Calculated properties

| formula | symmetry | case | theory | remark | result |
|---|---|---|---|---|---|
| W2O3(PO4)2 | P21/c, #14 | - | r2SCAN+U | - | mean atomic volume 13 Å3/atom |
| Sr3Pd15Bi2 | P4/mmm, #123 | - | r2SCAN | - | mean atomic volume 18 Å3/atom |
| KB3CN2 | Cmcm, #63 | neutral nitrogen vacancy | r2SCAN | unsure | vacancy-induced change in total magnetic moment 0.00 μB |
| Ti5CN4(001) slab | I4/m, #87 | - | r2SCAN | - | work function Φ 3.0 eV |
| Bi2InTe3 | P-3m1, #164 | - | r2SCAN+rVV10 | - | magnetic moment 0.0 μB per atom |
| wolframite-type MnMoO4 | - | - | r2SCAN+U | - | K_0 129 GPa |
| NaGa6Al2TaN10 | R3m, #160 | - | r2SCAN | - | ρ_calc 5.98 g/cm^3; decomposition energy (negative if stable) 32 meV per atom; cohesive energy per atom 4.97 eV atom⁻¹ |
| AgMgBeAlTe4 | Pc, #7 | face: (0 1 0) | a search for surface states (r2SCAN+rVV10) | - | calculated total in-gap energy width of surface states 0.20 eV; calculated extent of occupied surface states into the band gap 0.20 eV; calculated energy depth to which empty surface states extend into the bandgap 0.00 eV |
| BaCaPd3PtTl2In2(11-2) slab | Pm, #6 | - | RPBE | on the second side of (11−2), C next to Pt, O to Ca and In | RPBE energy barrier for dissociative chemisorption of CO2(g) 0.59 eV; dissociation barrier of adsorbed CO2 (RPBE) 1.10 eV; E_TS for CO2 dissociation in RPBE 0.59 eV; RPBE energy of CO2 fragments coadsorbed on neighboring sites -0.04 eV |
| Pb8Ti15TcO39N | Cm, #8 | - | DD-r2SCANH with spin-orbit coupling | - | calculated band-gap energy 3.1 eV |
| ZnGeO3 | C2/c, #15 | neutral oxygen vacancy, O-rich | r2SCAN | - | defect formation enthalpy ΔH_f 3.4 eV |
| In2SbSe2 | R-3m, #166 | - | r2SCAN+rVV10 | - | elastic shear modulus 14 GPa; Young's modulus of elasticity 36 GPa |
| LiCa3ErO5 | P21 | - | r2SCAN | - | mean atomic volume 13 Å3/atom |
| Zr2InSn3 | C2, #5 | - | r2SCAN | - | mean atomic volume 23 Å3/atom |
| GdIn17SiSe8S9 | R3m, #160 | - | r2SCAN+rVV10 | - | ρ_calc 4.53 g/cm^3; decomposition energy (negative if stable) 206 meV per atom; cohesive energy per atom 3.42 eV atom⁻¹ |
| YMg2SbN4 | P2/c | - | r2SCAN+rVV10 | - | ρ_calc 5.62 g/cm^3; decomposition energy (negative if stable) 44 meV per atom; cohesive energy per atom 4.66 eV atom⁻¹ |